{"formula": "orthorhombic Ba₂Bi₃", "sg": "Immm", "xc": "PBEsol", "bulk modulus [GPa]": 36}
{"formula": "triclinic K₂Si₄O₉", "sg": "P1̄", "xc": "r2SCAN", "bulk modulus [GPa]": 24}
{"formula": "monoclinic Ca₃MoO₆", "sg": "P2₁/c", "xc": "r2SCAN", "bulk modulus [GPa]": 130}
{"formula": "MgTi4N2", "sg": "Cmcm", "xc": "r2SCAN", "bulk modulus [GPa]": 154}